Formula; System; Functional; Remark; Result
amorphous HfO2 with 6.7 OH per nm²; "dichlorobis(cyclopentadienyl)hafnium adsorbed on a full inhibitor layer of butanethiol (bound by BuSH + OH* → C4H9S* + H2O; 3.3 per nm²), less one molecule per cell,, 1.19 nm² cell, gas at 10 Pa"; transition-state theory on optB88-vdW//r²SCAN+rVV10; "not checked against measurements; one patch of a glass that a learned potential made; with estimated vibrations"; log10 of the equilibrium fractional coverage by the intact molecule, ignoring reactions (250 °C) -4.4
amorphous Al2O3 with 7.2 OH per nm²; "bis(tert-butylimido)bis(dimethylamido)molybdenum adsorbed on a full inhibitor layer of acetylacetone (enol) (bound by Hacac + OH* → C5H7O2* + H2O; 3.6 per nm²), less one molecule per cell,, 1.11 nm² cell, gas at 10 Pa"; transition-state theory on rev-vdW-DF2//r²SCAN+rVV10; "not checked against measurements; crowded by its periodic images; one patch of a glass that a learned potential made; the slab has a lower form; with estimated vibrations"; log10 of the equilibrium fractional coverage by the intact molecule, ignoring reactions (250 °C) -7.8
bare Ru(0001) surface; "tetrakis(dimethylamido)hafnium adsorbed on a full inhibitor layer of diethyl sulfide (bound by Et2S → C2H5S* + C2H5*; 2.5 per nm²), less one molecule per cell,, cell footprint 1.57 nm², gas pressure set to 10 Pa"; transition-state theory on r²SCAN+rVV10; "not checked against measurements; with estimated vibrations"; log10 of the equilibrium fractional coverage by the intact molecule, ignoring reactions (250 °C) -3.9
bare Mo(110); "MoOCl4 adsorbed on a full inhibitor layer of (dimethylamino)trimethylsilane (bound by SiMe3(NMe2) → SiC5H14N* + ½ H2; 2.0 per nm²), 1.54 nm² cell, gas at 10 Pa"; transition-state theory on rev-vdW-DF2//r²SCAN+rVV10; "not checked against measurements; the inhibitors move aside, over an unknown barrier; with estimated vibrations"; log10 of the equilibrium fractional coverage by the intact molecule, ignoring reactions (400 °C) 0.0
a-SiO2 (4.1 OH/nm²); "tricarbonyl(1,3-cyclohexadiene)ruthenium adsorbed on a full inhibitor layer of (dimethylamino)trimethylsilane (bound by SiMe3(NMe2) + H* → SiC3H9* + C2H7N; 2.8 per nm²), less one molecule per cell,, cell footprint 1.45 nm², gas pressure set to 10 Pa"; transition-state theory on rev-vdW-DF2//r²SCAN+rVV10; "not checked against measurements; one patch of a glass that a learned potential made; the slab has a lower form; with estimated vibrations"; log10 of the equilibrium fractional coverage by the intact molecule, ignoring reactions (250 °C) -9.5
NH2/NH-terminated amorphous Si3N4 (4.3 NH2/nm², 4.3 NH/nm²); "MoCl5 adsorbed on a full inhibitor layer of trichloro(propyl)silane (bound by Si(nPr)Cl3 + H* → SiC3H7Cl2* + HCl; 2.6 per nm²), less one molecule per cell,, cell footprint 1.16 nm², gas pressure set to 10 Pa"; transition-state theory on rev-vdW-DF2//r²SCAN+rVV10; "not checked against measurements; one patch of a glass that a learned potential made; the slab has a lower form; with estimated vibrations"; log10 of the equilibrium fractional coverage by the intact molecule, ignoring reactions (400 °C) -11.3
bare (100) face of TiN; "tricarbonyl(trimethylenemethane)ruthenium adsorbed on a full inhibitor layer of butylamine (bound by BuNH2 → C4H10N* + ½ H2; 5.6 per nm²), cell footprint 1.78 nm², gas pressure set to 10 Pa"; transition-state theory on optB88-vdW//r²SCAN+rVV10; "not checked against measurements; its electronic state is in doubt; with estimated vibrations"; log10 of the equilibrium fractional coverage by the intact molecule, ignoring reactions (250 °C) -10.6
bare W(110) surface; "(cyclopentadienyl)trimethoxohafnium adsorbed on a full inhibitor layer of acetylacetone (enol) (bound by Hacac → C5H7O2* + ½ H2; 2.7 per nm²), less one molecule per cell,, cell footprint 1.48 nm², gas pressure set to 10 Pa"; transition-state theory on optB88-vdW//r²SCAN+rVV10; "not checked against measurements; with estimated vibrations"; log10 of the equilibrium fractional coverage by the intact molecule, ignoring reactions (250 °C) -0.9
bare Pt(111) surface; trichloro(cyclopentadienyl)hafnium adsorbed, cell footprint 1.07 nm², gas pressure set to 10 Pa; transition-state theory on optB88-vdW//r²SCAN+rVV10; "not checked against measurements; its electronic state is in doubt"; log10 of the equilibrium fractional coverage by the intact molecule, ignoring reactions (250 °C) -0.9
bare TiSi2 (C54) (001); "tetrakis(dimethylamido)hafnium adsorbed on a full inhibitor layer of butylphosphonic acid (bound by BuPO3H2 → PC4H10O3* + H*; 3.8 per nm²), less one molecule per cell,, cell footprint 1.57 nm², gas pressure set to 10 Pa"; transition-state theory on optB88-vdW//r²SCAN+rVV10; "not checked against measurements; the slab has a lower form; with estimated vibrations"; log10 of the equilibrium fractional coverage by the intact molecule, ignoring reactions (250 °C) -5.1
bare Cu(111) surface; "RuO4 adsorbed on a full inhibitor layer of methanethiol (bound by MeSH → CH3S* + ½ H2; 6.1 per nm²), less one molecule per cell,, cell footprint 1.48 nm², gas pressure set to 10 Pa"; transition-state theory on optB88-vdW//r²SCAN+rVV10; "not checked against measurements; the inhibitors move aside, over an unknown barrier; with estimated vibrations"; log10 of the equilibrium fractional coverage by the intact molecule, ignoring reactions (250 °C) 0.0
a-TiO2 (4.1 OH/nm²); "tricarbonyl(trimethylenemethane)ruthenium adsorbed on a full inhibitor layer of butanethiol (bound by BuSH + OH* → C4H9S* + H2O; 2.7 per nm²), less one molecule per cell,, cell footprint 1.46 nm², gas pressure set to 10 Pa"; transition-state theory on rev-vdW-DF2//r²SCAN+rVV10; "not checked against measurements; one patch of a glass that a learned potential made; with estimated vibrations"; log10 of the equilibrium fractional coverage by the intact molecule, ignoring reactions (250 °C) -9.4